Simulation summary

HSE06 predicts that a Pb-on-Nb substitution in L12 NbRu₃ (1/8 substitution) (remark: doubtful) has a substitution energy E_sub of 3.13 eV.
HSE06 predicts that Cl substituting for Te in Sc2TeSe [P63/mmc] (1 in 8) has a substitution energy E_sub of 0.71 eV.
optB88-vdW predicts that Hf substituting for Sn in TiSnSe4 [P-3m1] (1 in 8) (remark: doubtful: it includes the strain energy of another functional's geometry) has a substitution energy E_sub of -3.16 eV.
HSE06 predicts that a Ti-on-Ta substitution in θ-TaN [P6̄m2, hexagonal] (1/18 substitution) has a substitution energy E_sub of -0.45 eV.
HSE06 predicts that Pd substituting for Ni in Mo3Ni [Pm-3n] (1 in 8) has a substitution energy E_sub of -0.04 eV.
r²SCAN+SOC predicts that Bi substituting for Mo in Ti4MoC4N [R-3m] (1 in 4) (remark: doubtful: it includes the strain energy of another functional's geometry) has a substitution energy E_sub of 8.31 eV.
PBEsol gives a Cd-on-La substitution (site 2 of 2) in triclinic La₂W₂O₉ (1/4 substitution) a substitution energy E_sub of 8.99 eV.
r2SCAN gives a Co-on-Ir substitution in Ti₂IrAl₃ [P6₃/mmc, hexagonal] (1/6 substitution) a substitution energy E_sub of 1.49 eV.
LDA gives an In-on-Cd substitution in CdF₂ [P4₂/mnm, tetragonal] (1/8 substitution) (remark: doubtful: it includes the strain energy of another functional's geometry) a substitution energy E_sub of -0.34 eV.
r2SCAN predicts that a Bi-on-Mo substitution (site 1 of 2) in Mo₂VSnS₈ [P3m1, trigonal] (1/6 substitution) (remark: doubtful: it includes the strain energy of another functional's geometry) has a substitution energy E_sub of 4.52 eV.
rVV10 gives Ga substituting for In (site 2 of 6) in In6Se5S [P3m1] (1 in 18) a substitution energy E_sub of -0.09 eV.
MS0 predicts that a Ga-on-Si substitution (9-fold site) in La₅Si₃O [Fmmm, orthorhombic] (1/12 substitution) (remark: doubtful: it includes the strain energy of another functional's geometry) has a substitution energy E_sub of 0.17 eV.
PBEsol gives an Ir-on-Cu substitution in chalcopyrite CuInS₂ [I4̄2d, tetragonal] (1/8 substitution) a substitution energy E_sub of 2.61 eV.
r²SCAN+SOC gives a Zr-on-Ti substitution (site 2 of 3) in Ti₃WAl₂C₂ [P3m1, trigonal] (1/12 substitution) a substitution energy E_sub of 0.49 eV.
PBEsol gives a Se-on-As substitution (4-fold site) in CdAs₄ [P2₁/c, monoclinic] (1/24 substitution) a substitution energy E_sub of 0.07 eV.
PBEsol predicts that a Pb-on-Ti substitution (10-fold site) in Ti₃Cu₄ [I4/mmm, tetragonal] (1/15 substitution) has a substitution energy E_sub of 1.33 eV.
GAM predicts that Pt substituting for Au in Pd3Au2In3 [P63/mcm] (1 in 8) (remark: doubtful: this method may have relaxed the cell to another structure than the given one) has a substitution energy E_sub of -1.08 eV.
HSE06 predicts that a Sb-on-W substitution in WAl₅ [P6₃22, hexagonal] (1/8 substitution) has a substitution energy E_sub of 4.30 eV.
HSE06 predicts that As substituting for Ge (next to 2 Ir and 2 Ni) in La2Ni3IrGe4 [Cmm2] (1 in 12) has a substitution energy E_sub of -0.35 eV.
HSE06 predicts that Hf substituting for Ti in TiV5 [C2/m] (1 in 4) has a substitution energy E_sub of 0.25 eV.
HSE06 gives a Si-on-C substitution in Ti₂GaC [R3m, rhombohedral] (1/7 substitution) a substitution energy E_sub of 3.40 eV.
HSE06 gives a Br-on-Te substitution in Zr₇Te [Fm3̄m, cubic] (1/4 substitution) a substitution energy E_sub of 2.39 eV.
r2SCAN predicts that Ga substituting for Ge in Na2CdGeSe4 [I-4] (1 in 4) has a substitution energy E_sub of 0.36 eV.
PBEsol predicts that Ni substituting for Si (4-fold site) in Sr2MgAu4Si3 [P-4m2] (1 in 12) (remark: doubtful) has a substitution energy E_sub of 1.33 eV.
r²SCAN+rVV10 gives an Ag-on-In substitution in InN (1/18 substitution) a substitution energy E_sub of 4.64 eV.
r²SCAN+SOC predicts that K substituting for La in Mg9LaY2 [R-3m] (1 in 4) (remark: doubtful: it includes the strain energy of another functional's geometry) has a substitution energy E_sub of 1.27 eV.
rVV10 predicts that Al substituting for Sn (next to 5 Se and 1 Te) in Sn2Se3Te [Pm] (1 in 8) (remark: doubtful: it relaxed to a cell whose proportions differ from the given one's by over 8%) has a substitution energy E_sub of -0.58 eV.
HSE06 gives an Ag-on-Ta substitution in TaPd₂ [Immm, orthorhombic] (1/9 substitution) a substitution energy E_sub of 1.44 eV.
r²SCAN+SOC gives an Al-on-Mg substitution in güggenite (MgCu₂O₃) (1/8 substitution) a substitution energy E_sub of -0.99 eV.
PET-MAD-S 1.6 (machine-learned potential) gives a Sn-on-Te substitution in zinc blende HgTe (1/16 substitution) a substitution energy E_sub of 1.50 eV.
SevenNet-0 (machine-learned potential) predicts that a S-on-Se substitution (site 2 of 2) in NaCrSe₂ [R3m, rhombohedral] (1/14 substitution) has a substitution energy E_sub of -0.17 eV.
HSE06 predicts that a Si-on-Ge substitution in Na₂BeGeSe₄ [I4̄, tetragonal] (1/4 substitution) (remark: doubtful: it includes the strain energy of another functional's geometry) has a substitution energy E_sub of -0.59 eV.